Within PET-OMat-S (machine-learned potential), PdAu2CuIn2 (P3m1) is found to have a lowest q = 0 optical phonon frequency ν_opt (minus sign if imaginary) of 30.79 cm-1.

Ba3SrNi2P2O12 (P-4m2) was studied in CHGNet 0.3.0 (machine-learned potential), where its lowest q = 0 optical phonon frequency ν_opt (minus sign if imaginary) equals 62.21 cm-1.

Within DFT (r2SCAN), CrPt4RhP (P4/mmm) (remark: doubtful: the result may have an error that comes from the set-up or the analysis) is found to have a lowest q = 0 optical phonon frequency ν_opt (minus sign if imaginary) of -139.4 cm-1.

RbMgCrF6 (P312) was studied in DFT-PBEsol, where its lowest q = 0 optical phonon frequency ν_opt (minus sign if imaginary) equals 78.98 cm-1.

Within DFT (r2SCAN), Ba2GaNbO6 (P4/mmm) (-2.4% [100] uniaxial strain) is found to have a lowest q = 0 optical phonon frequency ν_opt (minus sign if imaginary) of -161.8 cm-1.

Ga2AlSb2As (C2221) was studied in PET-MAD-S 1.6 (machine-learned potential), where its lowest q = 0 optical phonon frequency ν_opt (minus sign if imaginary) equals 64.07 cm-1.

Within DFT (r2SCAN), B2 AgCd ((001)-plane biaxial strain: +2.25%, cell clamped out of plane) is found to have a lowest q = 0 optical phonon frequency ν_opt (minus sign if imaginary) of 113.0 cm-1.

Pt2Ni3CuAl6 (Amm2) was studied in PET-OMat-S (machine-learned potential), where its lowest q = 0 optical phonon frequency ν_opt (minus sign if imaginary) equals 52.89 cm-1.

Within hybrid DFT (HSE06), Nb2AuAl3 (R-3m) is found to have a lowest q = 0 optical phonon frequency ν_opt (minus sign if imaginary) of 98.71 cm-1.

Within SevenNet-0 (machine-learned potential), SrNiYTaO6 (F-43m) is found to have a lowest q = 0 optical phonon frequency ν_opt (minus sign if imaginary) of -279.4 cm-1.

Within MACE-MPA-0 (machine-learned potential), Pt2NiCoAl6 (P3m1) is found to have a lowest q = 0 optical phonon frequency ν_opt (minus sign if imaginary) of 84.50 cm-1.

Within EAM (force field), Ta4Au (I4/m) (remark: doubtful: it relaxed to a cell whose proportions differ from the given one's by over 8%) is found to have a lowest q = 0 optical phonon frequency ν_opt (minus sign if imaginary) of 88.88 cm-1.